gaseous PMe2(OiPr), name: isopropoxydimethylphosphine by PBE0-D3(BJ)//ωB97X-D3(BJ) (remark: not checked against measurements) -> vertical ionization energy 8.29 eV, adiabatic IE 7.36 eV
gaseous YCl2(NHtBu), name: (tert-butylamido)dichloroyttrium by PBE0-D3(BJ)//ωB97X-D3(BJ) (remark: not checked against measurements) -> vertical ionization energy 8.64 eV, first adiabatic ionization energy (cation relaxes to a rearranged structure) 7.88 eV, vertical electron affinity (VEA) 0.92 eV, adiabatic EA 1.03 eV, vertical electron detachment energy of the anion 1.39 eV
gaseous LaCl2(NiPr2), name: dichloro(diisopropylamido)lanthanum by B2GP-PLYP-D3(BJ)//ωB97X-D3(BJ) (remark: not checked against measurements) -> vertical ionization energy 7.90 eV, adiabatic IE 7.31 eV, vertical electron affinity (VEA) 0.48 eV, adiabatic EA 0.88 eV, vertical electron detachment energy of the anion 1.09 eV
gaseous MnCp(CO)(NH3), name: ammine(carbonyl)(cyclopentadienyl)manganese by B2GP-PLYP-D3(BJ)//ωB97X-D3(BJ) (remark: not checked against measurements; a ground state's spin is unsure; spin-contaminated) -> vertical ionization energy 5.58 eV, adiabatic IE 4.94 eV, adiabatic electron affinity for forming the anion as weakly bound fragments 0.26 eV
gaseous WCl5(py), name: pentachloro(pyridine)tungsten by PBE0-D3(BJ)//ωB97X-D3(BJ) (remark: not checked against measurements) -> vertical ionization energy 7.92 eV, adiabatic IE 7.75 eV, vertical electron affinity (VEA) 2.78 eV, adiabatic EA 3.08 eV, vertical electron detachment energy of the anion 3.28 eV
gaseous TaCl4(OSiH3), name: tetrachloro(siloxo)tantalum by CCSD(T)//ωB97X-D3(BJ) (remark: not checked against measurements) -> vertical ionization energy 10.94 eV, adiabatic IE 9.89 eV, vertical electron affinity (VEA) 1.95 eV, adiabatic EA 2.31 eV, vertical electron detachment energy of the anion 2.64 eV
gaseous CoCp(py), name: (cyclopentadienyl)(pyridine)cobalt by B2GP-PLYP-D3(BJ)//ωB97X-D3(BJ) (remark: not checked against measurements) -> vertical ionization energy 5.85 eV, adiabatic IE 5.86 eV, vertical electron affinity (VEA) 0.16 eV, adiabatic EA 0.53 eV, vertical electron detachment energy of the anion 0.60 eV
gaseous YCl2(OSiMe3), name: dichloro(trimethylsiloxo)yttrium by B2GP-PLYP-D3(BJ)//ωB97X-D3(BJ) (remark: not checked against measurements) -> vertical ionization energy 10.17 eV, adiabatic IE 9.14 eV, vertical electron affinity (VEA) 1.05 eV, adiabatic EA 1.21 eV, vertical electron detachment energy of the anion 1.48 eV
gaseous BCl2(NC4H8), name: dichloro(pyrrolidino)borane by CCSD(T)//ωB97X-D3(BJ) -> vertical ionization energy 9.41 eV
gaseous ZrCl3(hfac), name: trichloro(hexafluoroacetylacetonato)zirconium by r2SCAN-D4//ωB97X-D3(BJ) (remark: not checked against measurements) -> vertical ionization energy 10.15 eV, adiabatic IE 9.92 eV, vertical electron affinity (VEA) 2.46 eV, adiabatic EA 3.16 eV, vertical electron detachment energy of the anion 3.68 eV
gaseous AuF3, name: gold trifluoride by B2GP-PLYP-D3(BJ)//ωB97X-D3(BJ) (remark: not checked against measurements; this method's vertical and adiabatic electronic energies are in an impossible order, so at least one is poor) -> vertical ionization energy 12.64 eV
gaseous CrO2(NEtMe)2, name: bis(ethylmethylamido)dioxochromium by PBE0-D3(BJ)//ωB97X-D3(BJ) (remark: not checked against measurements; the double hybrid and the other functionals disagree) -> vertical ionization energy 7.58 eV, adiabatic IE 7.26 eV, vertical electron affinity (VEA) 1.11 eV, adiabatic EA 2.00 eV, vertical electron detachment energy of the anion 2.51 eV
gaseous TiF4(C2H4), name: (ethylene)tetrafluorotitanium by CCSD(T)//ωB97X-D3(BJ) (remark: not checked against measurements) -> vertical ionization energy 11.41 eV, adiabatic IE to a weakly bound cationic complex of fragments 10.26 eV, vertical electron affinity (VEA) 0.59 eV, adiabatic electron affinity for forming the anion as weakly bound fragments 1.66 eV
gaseous Cu(acac)(PMe3), name: (acetylacetonato)(trimethylphosphine)copper by ωB97M-V//ωB97X-D3(BJ) (remark: not checked against measurements; the double hybrid and the other functionals disagree) -> vertical ionization energy 7.23 eV, adiabatic IE 6.62 eV
gaseous LaH(iPr)2, name: hydridodiisopropyllanthanum by B2GP-PLYP-D3(BJ)//ωB97X-D3(BJ) (remark: not checked against measurements) -> vertical ionization energy 7.02 eV, adiabatic IE 6.38 eV, vertical electron affinity (VEA) 0.12 eV, AEA with rearrangement upon electron attachment 0.38 eV, vertical detachment energy (VDE) of the structurally rearranged anion 0.56 eV
gaseous Mg(tBu)2, name: bis(tert-butyl)magnesium by PBE0-D3(BJ)//ωB97X-D3(BJ) (remark: not checked against measurements) -> vertical ionization energy 6.96 eV, adiabatic IE 6.56 eV, adiabatic EA 0.52 eV, vertical electron detachment energy of the anion 0.88 eV
gaseous MgH(NEt2), name: (diethylamido)hydridomagnesium by ωB97M-V//ωB97X-D3(BJ) (remark: not checked against measurements) -> vertical ionization energy 7.38 eV, adiabatic IE 7.10 eV
gaseous P(NH2)(OtBu)2, name: aminobis(tert-butoxy)phosphine by PBE0-D3(BJ)//ωB97X-D3(BJ) (remark: not checked against measurements) -> vertical ionization energy 8.09 eV, adiabatic IE 7.10 eV